First-principles data

trigonal intermetallic NbWCo6 (#164)
functional: PET-OMat-S (machine-learned potential)
bulk modulus B_0: 236 GPa

tetragonal cadmium aluminum telluride CdAl2Te4 (#111), using the ZnAl2Te4 cell parameters
functional: LDA
bulk modulus B_0: 49 GPa

trigonal zirconium carbide Zr6C (#162)
functional: PBEsol
bulk modulus B_0: 107 GPa

Ca2Pd2Sn3Pb (Cm)
functional: PET-OMat-S (machine-learned potential)
bulk modulus B_0: 52 GPa

tetragonal intermetallic Mo4IrRhCo2 (#123)
functional: r²SCAN
bulk modulus B_0: 291 GPa

cubic potassium hexaboride (#221)
functional: LDA
bulk modulus B_0: 141 GPa

monoclinic barium copper cadmium sulfide Ba2Cu2Cd2S5 (#12)
functional: HSE06
bulk modulus B_0: 46 GPa

tetragonal intermetallic Hf2MnPt9 (#123)
functional: r²SCAN
bulk modulus B_0: 240 GPa

V4InC2As (P-6m2)
functional: PET-OMat-S (machine-learned potential)
bulk modulus B_0: 161 GPa

GaInAl2N4 (C2/m)
functional: PBEsol
bulk modulus B_0: 226 GPa

tetragonal intermetallic Nb5Pt2 (#139)
functional: PBEsol
bulk modulus B_0: 209 GPa

orthorhombic GeSe3Sn3Te (#74), Imma ordering, 50% unlike pairs
functional: PET-OMAD-S (machine-learned potential)
bulk modulus B_0: 56 GPa

orthorhombic intermetallic CoZnAl2 (#63)
functional: r²SCAN
bulk modulus B_0: 117 GPa

hexagonal intermetallic TaCoRu (#194)
functional: HSE06
bulk modulus B_0: 290 GPa

Nb3Ru4Cu (I4/mmm)
functional: PET-OMat-S (machine-learned potential)
bulk modulus B_0: 217 GPa

hexagonal intermetallic Gd3Pt2AuIn3 (#189)
functional: r²SCAN
bulk modulus B_0: 101 GPa